DFT results

r2SCAN+rVV10 predicts that the band of the Si-H stretch of SiH2 bonded to two O (the higher in wavenumber of 2 such; one mode per cell) at the reacting site after the step O-H* + O-SiH3* → (O)2SiH2* + H2 (earlier: SiH3(NiPr2) binds at O-H and loses NiPr2 as HNiPr2) on amorphous InGaZnO4 with 6.9 OH per nm² (1.2 nm² cell) (remark: not checked against measurements; one small patch, and a learned potential made the glass; the product may have lower forms) has an IR band intensity per simulation cell (electric field along the surface normal) of 110 km/mol. rev-vdW-DF2 predicts that the band of the Si-O stretch of OH bonded to Si (mixed with the bend of OH bonded to Si; the 3rd highest in wavenumber of 3 such; one mode per cell) at the reacting site after the step O-H* + O-Ru(C5H5)* → (O)2Ru* + CpH (earlier: RuCp2 binds at O-H and loses Cp as CpH) on a-SiO<sub>2</sub> surface at a coverage of 4.1 OH/nm² (1.5 nm² cell) (remark: not checked against measurements; one small patch, and a learned potential made the glass; the product may have lower forms) has an IR band intensity per simulation cell (electric field along the surface normal) of 3.6 km/mol. rev-vdW-DF2 gives the band of the up-and-down vibration of H bonded to three Mo (mixed with the in-plane vibration of H bonded to three Mo; one mode per cell) at the reacting site after the step SiH4 → SiH3* + H* on pristine Mo(110) (1.1 nm² cell) (remark: not checked against measurements; the product may have lower forms) an IR band intensity per simulation cell (electric field along the surface normal) of 0.1 km/mol. DFT-PBEsol predicts that the band of the rock of CH3 bonded to Si (mixed with the bend of NH bonded to two Si; the 3rd highest in wavenumber of 3 such; one mode per cell) at the reacting site after the step N-H* + SiMe3Cl → N-SiMe3* + HCl on β-phase Si<sub>3</sub>N<sub>4</sub> (0001) surface with areal densities of 6.0 NH<sub>2</sub>/nm² and 6.0 NH/nm² (1.5 nm² cell) (remark: not checked against measurements; the product may have lower forms; less sure, as it couples to atoms that were held) has an IR band intensity per simulation cell (electric field along the surface normal) of 0.4 km/mol. rev-vdW-DF2 gives the band of the antisymmetric Ge-H stretch of GeH3 bonded to Si (one mode per cell) at the reacting site after the step GeH4(g) → GeH3* + H* (at the two atoms of one dimer (bare Si and bare Sn)) on silicon (001) (clean, 2x1 reconstruction) (2.4 nm² cell) (remark: not checked against measurements; the product may have lower forms) an IR band intensity per simulation cell (electric field along the surface normal) of 0.0 km/mol. DFT-PBEsol predicts that the band of the bend of OH bonded to two Hf (the 3rd highest in wavenumber of 7 such; one mode per cell) at the reacting site after the step O-HfCl3* + H2O → O-HfCl2(OH)* + HCl (earlier: HfCl4 binds at O-H and loses Cl as HCl) on a-HfO<sub>2</sub> surface at a coverage of 6.7 OH/nm² (1.2 nm² cell) (remark: not checked against measurements; one small patch, and a learned potential made the glass; the product may have lower forms) has an IR band intensity per simulation cell (electric field along the surface normal) of 1.4 km/mol.